Simulation summary

| formula | space group | case | functional | remark | result |
|---|---|---|---|---|---|
| Y$_{3}$Zn$_{2}$ | No. 123 | - | r2SCAN meta-GGA | - | electrons outside the atoms per formula unit 0.13 |
| Ti$_{6}$PtZn$_{5}$ | No. 65 | - | r2SCAN meta-GGA | - | field gradient Vzz (Pt) -14.2 ×10²¹ V/m²; field gradient's asymmetry (Pt) 0.76 |
| a-Zn$_{20}$Sn$_{20}$O$_{60}$ | - | cobalt at an interstitial site (Co$_\text{i}$) | HSE06 hybrid DFT | this method missed its lab check; a learned potential made the glass; often inside a band | standard deviation over sites of the vertical level above valence band (charge +2 to +3) 0.21 eV |
| TlHg$_{2}$TcCl$_{8}$ | No. 2 | - | r²SCAN+rVV10 shifted to the HSE06 gap | - | direct absorption at 589 nm 24 per μm |
| La$_{2}$NiIr$_{3}$ | No. 166 | - | r2SCAN meta-GGA | - | field gradient Vzz (La) 0.42 ×10²¹ V/m²; quadrupole coupling size (La) 2.07 MHz; highest NQR line (La) 0.444 MHz |
| V5CrGe2 | P-4m2 | - | r²SCAN with spin–orbit coupling | - | magnetic anisotropy constant -0.039 MJ/m³; magnetic anisotropy energy -0.013 meV per magnetic atom |
| Ca8AuAs5 | I-4 | 197Au Mössbauer spectrum | r²SCAN+rVV10 | - | quadrupole splitting (Au) -0.39 mm/s; field gradient Vzz (Au) -3.71 ×10²¹ V/m²; field gradient's asymmetry (Au) 0.00 |
| Hf$_{2}$Co$_{3}$Zn | No. 166 | - | r²SCAN with spin–orbit coupling | - | orbital moments (spins along c, Hf) -0.018 μB; orbital moments (spins along c, Zn) 0.001 μB; orbital moments (spins along a, Hf) -0.042 μB |
| AuSe2Br | Cm | - | r²SCAN+rVV10 | - | field gradient Vzz (Au) 18.8 ×10²¹ V/m²; field gradient's asymmetry (Au) 0.40; quadrupole coupling size (Au) 249 MHz; highest NQR line (Au) 128 MHz |
| SrCa3O4 | Pm-3m | interstitial Ca, in the growth that favours it most | r²SCAN with HSE06 band edges | further charges may be stable | formation energy with Fermi level at valence band top (charge +2) -1.82 eV |
| rhombohedral perovskite BaCeO$_{3}$ | - | conduction electrons | HSE06 with spin–orbit coupling | The electrons are so heavy that they may hop rather than move in bands, which the calculation assumes | highest power factor over relaxation time (300 K) 16 ×10¹⁰ W/(m K² s); highest power factor over relaxation time (600 K) 16 ×10¹⁰ W/(m K² s); highest power factor over relaxation time (900 K) 13 ×10¹⁰ W/(m K² s) |
| Ni$_{3}$Ir | No. 62 | Mössbauer hyperfine parameters of 193Ir | r2SCAN meta-GGA | - | quadrupole splitting (Ir) -0.35 mm/s; field gradient Vzz (Ir) -2.25 ×10²¹ V/m²; field gradient's asymmetry (Ir) 0.34 |
| Cu$_{2}$AuPS$_{4}$ | No. 121 | - | r2SCAN meta-GGA | - | quadrupole coupling size (Au) 269 MHz; highest NQR line (Au) 134 MHz |
| Ni$_{5}$Pt$_{6}$Zn | No. 65 | - | r²SCAN with spin–orbit coupling | - | magnetic anisotropy constant 1.10 MJ/m³; magnetic anisotropy energy 0.22 meV per magnetic atom; magnetic anisotropy field 5.7 T; magnetic hardness parameter 2.45; bound on the energy product 46 kJ/m³ |
| Ba$_{6}$Au$_{2}$Ga | No. 69 | - | r²SCAN+rVV10 | - | mean Bader charge (Ba) 0.81 e; mean Bader charge (Au) -1.63 e; mean Bader charge (Ga) -1.62 e |
| HfTi2Ir | Immm | - | r2SCAN meta-GGA | - | field gradient Vzz (Hf) -9.95 ×10²¹ V/m²; field gradient's asymmetry (Hf) 0.19; quadrupole coupling size (Hf) 811 MHz; highest NQR line (Hf) 173 MHz |